{"formula": "H2 Se1 Si1", "sg": "I4̄, No. 82", "xc": "r2SCAN+D4", "calculated band gap [eV]": 3.43}
{"formula": "As1 Ca1 La1", "sg": "P4/nmm, No. 129", "xc": "r2SCAN+rVV10", "net magnetic moment [μB per atom]": 0.00}
{"formula": "Tl2WF6", "sg": "I4/mmm", "xc": "r2SCAN+rVV10", "formation energy [eV per atom]": -2.34}
{"formula": "BaSb2N4", "sg": "Pnma", "xc": "r2SCAN+rVV10", "formation energy [eV per atom]": -0.03}
{"formula": "B2 H8 Sn1", "sg": "C2, No. 5", "xc": "r2SCAN+rVV10", "density [g/cm³]": 2.36, "cohesive energy [eV/atom]": 3.12}
{"formula": "Tl2Ba4Cu2O9", "sg": "Pmmm", "xc": "r²SCAN", "largest atomic moment [μB]": 0.47, "magnetisation [T]": 0.00, "lead of parallel spins over the best other order [meV per magnetic atom]": -42.7}
{"formula": "Cr1 I3 K1", "sg": "Pnma, No. 62", "xc": "r²SCAN", "volume [Å³ per atom]": 36.3}
{"formula": "YP3O9", "sg": "P-6c2", "xc": "r²SCAN", "density [g/cm³]": 2.43, "energy above competing phases [meV/atom]": 21, "cohesive energy [eV/atom]": 5.78}
{"formula": "Fe1 Sb1 Tc2", "sg": "Fm3̄m, No. 225", "xc": "PBE", "density [g/cm³]": 10.19, "energy above competing phases [meV/atom]": 161, "cohesive energy [eV/atom]": 5.20, "states at Fermi level [per eV per atom]": 0.72}
{"formula": "B1 F10 Pb1 Ta1", "sg": "P1, No. 1", "xc": "r2SCAN+rVV10", "density [g/cm³]": 5.45, "cohesive energy [eV/atom]": 5.24}
{"formula": "Ba3 Cl6 O8", "sg": "Imm2, No. 44", "xc": "HSE06", "calculated least direct gap [eV]": 6.89}
{"formula": "L21 Mn₂VSi", "xc": "r²SCAN", "largest atomic moment [μB]": 0.87, "magnetisation [T]": 0.26, "size of the spin polarisation at Fermi level [%]": 100}
{"formula": "Fe1 Mn1 Si2 Y1", "sg": "I4̄m2, No. 119", "case": "double counting: fixed, kelvin: 600", "xc": "PBEsol+DMFT at 600 K with a fixed double counting", "magnetic ions' share of the states at the poorer edge of the gap by DMFT, taken as 0 if there is no gap or a wide band sets it [%]": 0.0}
{"formula": "PbTaO4", "sg": "Cc", "xc": "r2SCAN+rVV10", "formation energy [eV per atom]": -2.30}
{"formula": "KVO₃ (potassium metavanadate)", "sg": "Pbcm, No. 57", "xc": "r2SCAN+U", "formation energy [eV per atom]": -2.43, "observed": "formation enthalpy -1170 kJ/mol, or -2.425 eV/atom (orthorhombic)"}
{"formula": "Cs4 Mn1 Pb1 S4", "sg": "I4̄, No. 82", "xc": "PBE", "formation energy [eV per atom]": -0.83}
{"formula": "Cs2 Ni1 Se4", "sg": "C2/m, No. 12", "xc": "r2SCAN+rVV10", "volume [Å³ per atom]": 31.9}
{"formula": "SrCa2SnS4", "sg": "P2/m", "xc": "PBEsol", "volume [Å³ per atom]": 24.0}
{"formula": "Mg1 O3 V1", "sg": "Cmcm, No. 63", "xc": "r²SCAN", "bulk modulus [GPa]": 120}
{"formula": "Cl6 Cr1 Li1 V1", "sg": "Fdd2, No. 43", "xc": "PBE", "density [g/cm³]": 2.65, "energy above competing phases [meV/atom]": 8, "cohesive energy [eV/atom]": 3.53}
{"formula": "Cr3 Ir1 N1", "sg": "P4̄m2, No. 115", "xc": "PBEsol", "volume [Å³ per atom]": 10.8}
{"formula": "Bi2 Li4 Sn1 Yb3", "sg": "I4mm, No. 107", "xc": "r2SCAN+rVV10", "shear modulus [GPa]": 24.9, "Young's modulus [GPa]": 61}
{"formula": "Fe8 P1", "sg": "R3̄, No. 148", "xc": "PBE", "volume [Å³ per atom]": 11.3}
{"formula": "CsNaRe2O8", "sg": "P-3m1", "xc": "DD-r2SCANH with spin-orbit coupling", "excess of the least direct gap over the band gap by DD-r2SCANH [eV]": 0.02}